crystal; symmetry; method; result
MnF5; Pnma; HSE06; maximum magnitude of the atomic-sphere moment μ(Mn) 1.81 μ_B
NpUSr2N6; C2/m; r2SCAN; "Sr 4d PDOS at E_F (states/eV/Sr atom) 0.062; U 6d PDOS at E_F (states/eV/U atom) 0.087; U 5f PDOS at E_F (states/eV/U atom) 0.49; Np 6d PDOS at E_F (states/eV/Np atom) 0.077; Np 5f PDOS at E_F (states/eV/Np atom) 0.50; N 2p PDOS at E_F (states/eV/N atom) 0.52"